Calculated properties

compound & space group & case & theory & result \\
\hline
GaNbO4 & Cmmm & +0.5% equibiaxial strain in (001) & PBE & lowest zone-centre optic mode frequency (negative when imaginary) -62.22 cm-1; ⟨ε∞⟩ 5.654 \\
GaScO3 & R32 & - & MACE-MPA-0 (machine-learned potential) & lowest zone-centre optic mode frequency (negative when imaginary) 156.2 cm-1 \\
Hf2Si2PCl & P4mm & - & PET-OMAD-S (machine-learned potential) & lowest zone-centre optic mode frequency (negative when imaginary) 99.83 cm-1 \\
ordered Si0.5Sn0.5 & Fmmm & - & PET-MAD-S 1.6 (machine-learned potential) & lowest zone-centre optic mode frequency (negative when imaginary) 89.80 cm-1 \\
CaGe2 & P-3m1 & - & PBEsol & lowest zone-centre optic mode frequency (negative when imaginary) 157.3 cm-1 \\
ordered Hf0.5Zr0.5O2 & R-3m & at a pressure of 6 GPa & r2SCAN & lowest zone-centre optic mode frequency (negative when imaginary) 115.3 cm-1 \\
Nb2CN & P-3m1 & - & PBEsol & lowest zone-centre optic mode frequency (negative when imaginary) 171.7 cm-1 \\
cubic BaSnO3 & Pm-3m & - & PET-OMat-S (machine-learned potential) & lowest zone-centre optic mode frequency (negative when imaginary) 118.2 cm-1 \\
ordered Hf0.5Zr0.5Se2 & C2/m & +1% equibiaxial strain in (100) & PBE+D3(BJ) & lowest zone-centre optic mode frequency (negative when imaginary) 57.30 cm-1 \\
trigonal Te & - & - & PBE+D3(BJ) & lowest zone-centre optic mode frequency (negative when imaginary) 80.98 cm-1 \\
ordered W0.5Mo0.5SSe & - & nanosheet, biaxially strained in plane by +1.6% & GFN1-xTB (tight binding) & lowest zone-centre optic mode frequency (negative when imaginary) 56.57 cm-1 \\
PdCo4 & I4/mmm & - & MACE-MPA-0 (machine-learned potential) & lowest zone-centre optic mode frequency (negative when imaginary) 101.4 cm-1 \\
ordered In0.5Al0.5As0.25Sb0.75 & Pmm2 & +1.6% equibiaxial strain in (100) & r2SCAN & lowest zone-centre optic mode frequency (negative when imaginary) 43.45 cm-1 \\
InGaNSb & R3m & - & PBEsol & lowest zone-centre optic mode frequency (negative when imaginary) 57.03 cm-1 \\
ordered Ba0.5Sr0.5RuO3 & Amm2 & - & SevenNet-l3i5 (machine-learned potential) & lowest zone-centre optic mode frequency (negative when imaginary) 87.49 cm-1 \\
WZ GaAs & - & - & PET-OMat-S (machine-learned potential) & lowest zone-centre optic mode frequency (negative when imaginary) 53.35 cm-1 \\
Ba2PbTi3O9 & P4/mmm & - & PBEsol & lowest zone-centre optic mode frequency (negative when imaginary) -169.1 cm-1 \\
In2SbBi & R3m & - & MACE-MPA-0 (machine-learned potential) & lowest zone-centre optic mode frequency (negative when imaginary) 32.44 cm-1 \\
Mn3AuZn2 & Cmmm & - & MACE-MPA-0 (machine-learned potential) & lowest zone-centre optic mode frequency (negative when imaginary) 87.81 cm-1 \\
MoS2 & - & sheet, +1% uniaxial strain along a shortest lattice vector & LDA & lowest zone-centre optic mode frequency (negative when imaginary) 288.2 cm-1 \\
PbGeSSe & R3m & - & MACE-MPA-0 (machine-learned potential) & lowest zone-centre optic mode frequency (negative when imaginary) 55.09 cm-1 \\
SiO2 & Pna21 & +0.8% uniaxial strain along [001] & PBEsol & lowest zone-centre optic mode frequency (negative when imaginary) 90.71 cm-1 \\
MnNi2 & P-3m1 & - & PET-OMat-S (machine-learned potential) & lowest zone-centre optic mode frequency (negative when imaginary) 115.0 cm-1 \\
L10 PtNi & - & - & MEAM (force field) & lowest zone-centre optic mode frequency (negative when imaginary) 184.1 cm-1 \\
RuRhNi & I4mm & - & PET-OMat-S (machine-learned potential) & lowest zone-centre optic mode frequency (negative when imaginary) 164.7 cm-1 \\
Cd2HgSeTe2 & P3m1 & - & Stillinger-Weber (force field) & lowest zone-centre optic mode frequency (negative when imaginary) 40.22 cm-1 \\
NbO2 & Fm-3m & at a pressure of 6 GPa & PBEsol & lowest zone-centre optic mode frequency (negative when imaginary) 294.2 cm-1 \\
ScAlN2 & P3m1 & - & PET-OMAD-S (machine-learned potential) & lowest zone-centre optic mode frequency (negative when imaginary) 199.4 cm-1 \\
hexagonal Li3P & P63/mmc & - & PBEsol & lowest zone-centre optic mode frequency (negative when imaginary) 127.4 cm-1 \\
MgZnTi2O6 & C2/c & - & PBEsol & lowest zone-centre optic mode frequency (negative when imaginary) 71.81 cm-1 \\
CaPbHf2O6 & P4/mmm & - & SevenNet-l3i5 (machine-learned potential) & lowest zone-centre optic mode frequency (negative when imaginary) -135.6 cm-1 \\
B4PAsSb2 & Pm & - & PET-OMat-S (machine-learned potential) & lowest zone-centre optic mode frequency (negative when imaginary) 121.1 cm-1 \\